Computed values

SrCa5Ir2O12 (space group P1) by sX-LDA -> largest local spin magnetic moment μ_spin 1.909 μ_B
tetragonal TaYO₄ (space group I4₁/amd, no. 141) by HSE06 (remark: doubtful) -> hole effective mass m_h* harmonically averaged over directions 4.877 m_0
tetragonal Ru₅TaSi₄ (space group P4/mmm, no. 123), (101) slab, thickness t = 8.6 Å by r²SCAN -> work function φ 4.6 eV
hexagonal MnS₂ (space group P6₃mc, no. 186), nanosheet, layer count 1 by PBEsol+DMFT -> max. long-lived d moment (PM state) 2.794 μ_B, max. instantaneous d moment 3.089 μ_B
rhombohedral InScSe₂ (space group R3̄m, no. 166), (112̄0) slab, thickness t = 5.8 Å by PBEsol -> calculated minimum vertical band gap 0.516 eV
trigonal InNiRbCl₆ (space group P312, no. 149), (112̄0) slab, thickness t = 9.5 Å by r2SCAN+rVV10 -> net spin moment 0.2 Bohr magnetons per atom
orthorhombic Mo₂WGe₆ (space group Immm, no. 71), (010) slab, thickness t = 12.3 Å by HSE06 -> work function φ 4.5 eV
Sc3BiTe2 (space group I4/mmm), (110) surface, 8.8 Å film by LDA -> calculated band gap E_g 0.0 eV
monoclinic ZrHf₃S₂Se₆ (space group Pm, no. 6), nanosheet, number of layers: 2 by mTASK -> VBM depth below vacuum 6.1 eV
tetragonal GaAu₂Y₃ (space group P4/mmm, no. 123), (110) slab, thickness t = 7.5 Å by r2SCAN+SOC (remark: doubtful: it includes the strain energy of another functional's geometry) -> specific surface energy 1.1 J/m²
tetragonal Pd₂ZrMg (space group P4/mmm, no. 123) by PET-OMAD-S (machine-learned potential) -> Voigt–Reuss–Hill shear modulus 23.82 GPa, Hill-averaged Young's modulus 65.53 GPa, elastic stiffness c11 88.71 GPa, elastic stiffness c12 81.67 GPa, elastic stiffness c13 86.04 GPa, elastic stiffness c33 132.4 GPa
BaRh2B2 (space group I4/mmm), neutral B vacancy, 25-atom cell, from the pure elements by r²SCAN -> formation energy E_f 1.7 eV